First-principles data

At the HSE level, wurtzite Al0.75Sc0.25N with Hf on 6.25% of the cation sites and compensating vacancies on 2.08% of the cation sites (stress-free, one quasi-random Al32Sc12Hf3N48 cell) (remark: the same calculation in r2SCAN+rVV10 missed its lab check) shows an electromechanical coupling kt² of 21.4 %.

At the GGA-PBEsol level, BaSnO3 in its perovskite form ((001) film at -1% biaxial strain, space group I4/mcm, pseudocubic axes a ≤ b, single domain at 0 K and fixed strain) (remark: not checked against measurements; functionals give different space groups) shows a mean static permittivity of 19.8, a static permittivity normal to the film of 21.4, a static permittivity along a of 19.1, a static permittivity along b of 19.1 and a static permittivity along c of 21.4.

At the PBEsol + Landauer transport level, the Ti-terminated rock-salt TiN(111) / C11b MoSi2(110) junction (listed from the bottom up, matched at 7:3 surface cells, strained by up to 0.6%, each crystal's close-packed rows turned from the last one's by 19°) (remark: the same calculation in r2SCAN missed its lab check on sharp joins of pure metals; an idealized interface; sensitive to the cell, as the crystal has few channels) shows a specific resistance of 8.90 fΩ m², a mean electron reflection probability (incident from the lower TiN) of 94.3 %, a mean electron reflection probability (incident from the upper MoSi2) of 38.9 % and a Landauer conductance per area of 0.07484 ×10¹⁵ S/m².

At the r²SCAN+rVV10 level, a surface Ru atom (bonded to 9 Ru, and to N of the adsorbate; level with the adsorbate-free surface's top heavy atom; one of 3 alike) beside the adsorbed product of the step N2H4 → NHNH2* + H* (N2H4 dissociates at a bond to H) on clean Ru(0001) (coverage 0.99 per nm²) (remark: the product may have lower forms) shows a shortest bond length Ru-Ru of 2.60 Å, a longest bond length Ru-Ru of 2.76 Å and a bond length Ru-N (to the adsorbate) of 2.11 Å.

At the rev-vdW-DF2//r²SCAN+rVV10 level, the reaction [C2H3O2]* + Ru(EtCp)(NC4H4) → EtCp* + [C2H3O2]Ru(NC4H4) (Ru(EtCp)(NC4H4) = (ethylcyclopentadienyl)(pyrrolyl)ruthenium) at a full inhibitor layer of acetic acid (bound by AcOH + OH* → C2H3O2* + H2O; 3.4 per nm²) on amorphous SiO2 surface bearing 4.1 OH groups per nm² (1.45 nm² cell) (remark: not checked against measurements; one patch of a glass that a learned potential made; the by-product is still bonded; the slab has a lower form) shows a reaction energy (from the separated reactants to an intermediate that still holds the by-product) of 1.64 eV.

At the r²SCAN level, Mn at an interstitial site in Ta2N (space group P-31m) (remark: not checked against measurements; it pushes an atom of N off its site) shows a solution energy (against bulk Mn) of 5.67 eV.

According to r²SCAN ΔSCF on r²SCAN+rVV10 geometries, an In atom (bonded to 3 Cl, and to 2 O of the surface) of intact adsorbed InCl3 on amorphous InGaZnO4 bearing 6.9 OH groups per square nanometer (coverage 0.86 per nm²) (remark: its lab check passed, but had no case like this; one small patch, and a learned potential made the glass; the surface is metastable, as it has a lower form; partly dissociated, with a bond stretched by over 18%; a bond of the surface opens) has a core-level In 3d5/2 binding-energy shift (relative to the substrate's own line) of 1.34 eV, an initial-state part of the In 3d5/2 shift (relative to the substrate's own line) of 1.05 eV and a final-state (screening) part of the In 3d5/2 shift (relative to the substrate's own line) of 0.29 eV.

According to HISS, oxygen vacancy near the a-Al2O3/a-InGaZnO4 interface (0.2 Å into the amorphous InGaZnO4 from interface 1, at a site bonded to 1 Al + 1 Ga + 1 Zn, Fermi level at the VBM of amorphous InGaZnO4, against O2 molecules) (remark: one site in one model; not checked against measurements) has a formation energy (charge +1) of 1.20 eV and a formation energy (charge 0) of 3.90 eV.

According to ωB97X-D3(BJ), gaseous Ir(allyl)(CO)3⁻ (doublet, rearranged, anion of: (allyl)tricarbonyliridium) has a Hirshfeld charge on the Ir atom of -0.10 e and a Hirshfeld spin population on the Ir atom of 0.12.

At the r²SCAN + one-dimensional multiphonon theory with HSE06 coupling level, As on N's site in beta-Si3N4 (space group P63/m) (on the N site with 3 Si neighbours at a mean 1.73 Å, net spin 1 μB at charge +1 and 0 μB at charge 0, in a metastable form at charge 0) (remark: one charge is never the lowest (negative U); other routes probably dominate; such values missed their lab check badly, and real capture can be far faster) shows a direct multiphonon capture cross-section at 300 K (hole capture at charge 0) of 1e-17 cm².

At the ωB97M-V without VV10//ωB97X-D3(BJ) level, gaseous HfS2 (name: hafnium disulfide) (remark: not checked against measurements) shows a mean static electronic polarizability of 13.7 Å³.

According to ωB97M-V//ωB97X-D3(BJ), gaseous AsClBr (name: bromochloroarsenic) has a As 4p share of the orbital emptied by vertical ionization of 72 %, a Br 4p share of the orbital emptied by vertical ionization of 14 %, a Cl 3p share of the orbital emptied by vertical ionization of 12 % and a root-mean-square radius of the orbital emptied by vertical ionization of 1.8 Å.